DFT results

We ran r²SCAN on Al16Gd12La4O47 (Pm, monoclinic) and found that its theoretical band gap is 1.70 eV.